## CaRu2S4O2 in #5
MACE-MPA-0 (machine-learned potential) results
remark: doubtful: the cell and its end members may not have kept one structure
ΔE_mix vs. P-31m CaRu2O6 and P-31m CaRu2S6: 69.43 meV per atom

## CaRu2S5O in #8
DFT-PBEsol results
remark: doubtful: the cell and its end members may not have kept one structure
ΔE_mix vs. P-31m CaRu2O6 and P-31m CaRu2S6: 35.65 meV per atom